1. MoNiAu2 in P4mm, #99, Cu replacing Au (next to 8 Au and 4 Mo), 1 in 16: rev-vdW-DF2 (remark: doubtful: the cells may differ in a second way, such as a distortion that only some of them made, so their differences needn't come from the stated change) DOS within ~0.4 eV of E_F 0.647 states/eV per atom
2. Rb2SrSn2Se4 in C2/m, #12, (100) surface plane, 7.9 Å film: r2SCAN surface formation energy 0.17 J/m2
3. In2Ga6AsSb7 in Cm, #8, neutral missing Ga atom (site 5 of 6), 48-atom cell: r2SCAN (remark: doubtful: the moment doesn't fit the electron count, so bands are partly filled on this k-mesh) net spin magnetic moment per cell 0.778 Bohr magnetons, largest on-site spin moment 0.128 Bohr magnetons
4. V2Cl3Br3 in P-62m, #189, Mn replacing vanadium, 1 in 6: r²SCAN+D3(BJ) DOS within ~0.4 eV of E_F 0.513 states/eV per atom, spin polarization near E_F 99.96 %, net spin magnetic moment per cell 14 Bohr magnetons, largest on-site spin moment 4.213 Bohr magnetons